pristine TiN (100) facet, surface Ti atom (bonded to 5 N, and to O and Mo of the adsorbate; 0.1 Å above the adsorbate-free surface's top heavy atom) beside the adsorbed product of the step MoO2Cl2 → MoO2Cl* + Cl*, adsorbate coverage of 0.86 per nm² | PBEsol ΔSCF on r²SCAN+rVV10 geometries (remark: its lab check passed, but had no case like this; the product may have lower forms) | Ti 2p3/2 CLS relative to the substrate component: 0.04 eV
bare C54-TiSi2(001), surface Ti atom (bonded to 6 Si, and to 2 O of the adsorbate; 0.1 Å above the adsorbate-free surface's top heavy atom) beside intact adsorbed RuO4, coverage 0.64 per nm² | RPBE ΔSCF on r²SCAN+rVV10 geometries (remark: its lab check passed, but had no case like this; the thin slab distorts; the surface is metastable, as it has a lower form; partly dissociated, with a bond stretched by over 18%; at best metastable, as a reacted form is lower; a bond of the surface opens) | Ti 2p3/2 CLS relative to the substrate component: 0.95 eV
hydroxylated anatase TiO2(001) slab with 4.7 terminally bound OH per nm² of surface, Ti atom (in C4H12N2Ti; bonded to 2 N, and to 3 O of the surface) of the adsorbed product of the step O-H* + O-Ti(NMe2)3* → (O)2Ti(NMe2)2* + HNMe2 (earlier: Ti(NMe2)4 binds at O-H and loses NMe2 as HNMe2), adsorbate coverage of 0.78 per nm² | PBEsol ΔSCF on r²SCAN+rVV10 geometries (remark: not checked against measurements; the real surface's full reconstruction is left out; the product may have lower forms; less sure for a transition metal in a compound) | core-level Ti 2p3/2 binding-energy shift (relative to Ti bonded to 4 N in gaseous Ti(NMe2)4): 1.68 eV
hydroxylated α-Al2O3(0001), with 15.3 bridging OH per nm², Ti atom (in Cl2Ti; bonded to 2 Cl, and to 3 O of the surface) of the adsorbed product of the step O-H* + O-TiCl3* → (O)2TiCl2* + HCl (earlier: TiCl4 binds at O-H and loses Cl as HCl), coverage 0.73 per nm² | HSE06 ΔSCF on r²SCAN+rVV10 geometries (remark: not checked against measurements; the product may have lower forms; less sure, as electrons probably drifted into a level that the hole pulls down; less sure for a transition metal in a compound) | Ti 2p3/2 CLS relative to Ti coordinated to 4 Cl in an isolated TiCl4 molecule: -3.30 eV
bare (0001)-oriented ruthenium surface, Ti atom (bonded to 4 Br, and to 4 Ru of the surface) of intact adsorbed TiBr4, adsorbate coverage of 0.99 per nm² | PBEsol ΔSCF on r²SCAN+rVV10 geometries (remark: not checked against measurements; partly dissociated, with a bond stretched by over 18%; less sure for a transition metal in a compound) | Ti 2p3/2 binding energy shift relative to Ti bonded to 4 Br in gas-phase TiBr4, with the work function of the adsorbate-free surface added: -4.19 eV
pristine RuAl (110) facet, Ti atom (bonded to 4 Br, and to Ru of the surface) of intact adsorbed TiBr4, adsorbate coverage of 1.00 per nm² | RPBE ΔSCF on r²SCAN+rVV10 geometries (remark: not checked against measurements; partly dissociated, with a bond stretched by over 18%; at best metastable, as a reacted form is lower; less sure for a transition metal in a compound) | Ti 2p3/2 binding energy shift relative to Ti bonded to 4 Br in gas-phase TiBr4, with the work function of the adsorbate-free surface added: -4.58 eV
gaseous trimethoxo(pentamethylcyclopentadienyl)titanium (Ti(C5Me5)(OMe)3), Ti atom (bonded to 3 O and 5 C), in the isolated-molecule limit | PBEsol ΔSCF on r²SCAN+rVV10 geometries (remark: less sure for a transition metal in a compound) | Ti 2p3/2 CLS relative to Ti coordinated to 4 Cl in an isolated TiCl4 molecule: -3.31 eV
gaseous tetrakis(tert-butoxo)titanium (Ti(OtBu)4), Ti atom (bonded to 4 O), in the isolated-molecule limit | RPBE ΔSCF on r²SCAN+rVV10 geometries (remark: less sure for a transition metal in a compound) | Ti 2p3/2 CLS relative to Ti coordinated to 4 Cl in an isolated TiCl4 molecule: -2.75 eV
amorphous HfO2 bearing 6.7 OH groups per square nanometer, Ti atom (bonded to 4 Cl, and to O of the surface) of intact adsorbed TiCl4, adsorbate coverage of 0.84 per nm² | HSE06 ΔSCF on r²SCAN+rVV10 geometries (remark: not checked against measurements; one small patch, and a learned potential made the glass; a bond of the surface opens; less sure for a transition metal in a compound) | Ti 2p3/2 CLS relative to Ti coordinated to 4 Cl in an isolated TiCl4 molecule: -2.87 eV
gaseous titanium tetrabromide (TiBr4), Ti atom (bonded to 4 Br), isolated molecule | HSE06 ΔSCF on r²SCAN+rVV10 geometries (remark: less sure for a transition metal in a compound) | Ti 2p3/2 CLS relative to Ti coordinated to 4 Cl in an isolated TiCl4 molecule: -0.87 eV
bare a-InGaZnO4, Ti atom (in C6H18N3Ti; bonded to 3 N, and to O of the surface) of reacted Ti(NMe2)4 (split into C6H18N3Ti (on O and Zn) and C2H6N (on Ga)), adsorbate coverage of 0.86 per nm² | HSE06 ΔSCF on r²SCAN+rVV10 geometries (remark: not checked against measurements; one small patch, and a learned potential made the glass; other products may be lower; less sure, as electrons probably drifted into a level that the hole pulls down; less sure for a transition metal in a compound) | core-level Ti 2p3/2 binding-energy shift (relative to Ti bonded to 4 N in gaseous Ti(NMe2)4): 2.24 eV
amorphous SiO2 bearing 4.1 OH groups per square nanometer, Ti atom (bonded to 4 O, and to O of the surface) of intact adsorbed Ti(OMe)4, adsorbate coverage of 0.69 per nm² | r²SCAN ΔSCF on r²SCAN+rVV10 geometries (remark: not checked against measurements; one small patch, and a learned potential made the glass; the surface is metastable, as it has a lower form; less sure for a transition metal in a compound) | core-level Ti 2p3/2 binding-energy shift (relative to Ti bonded to 4 O in gaseous Ti(OMe)4): 0.65 eV | initial-state part of the Ti 2p3/2 shift (relative to Ti bonded to 4 O in gaseous Ti(OMe)4): 1.33 eV | final-state (screening) part of the Ti 2p3/2 shift (relative to Ti bonded to 4 O in gaseous Ti(OMe)4): -0.68 eV
gaseous titanium tetrafluoride (TiF4), Ti atom (bonded to 4 F), in the isolated-molecule limit | PBEsol ΔSCF on r²SCAN+rVV10 geometries (remark: less sure for a transition metal in a compound) | Ti 2p3/2 CLS relative to Ti coordinated to 4 Cl in an isolated TiCl4 molecule: 2.39 eV